Calculated properties

Crystal; Case; Functional; Remark; Quadrupole coupling C_Q of ⁷¹Ga [MHz]; Field-gradient asymmetry η
a-InGaZnO4 (cooling rate 3 K/ps); "Ga atom (bonded to 4 O; 3.92 Å from the defect) at an O vacancy holding one H (charge +1; as H on metal; the missing O was bonded to 2 In and 1 Zn; nearest metals Zn at 1.8 Å, In at 2.1 Å, In at 2.1 Å, Ga at 3.3 Å and Zn at 3.5 Å)"; r²SCAN; "such values missed their lab check; a learned potential made the glass"; -13.4; 0.78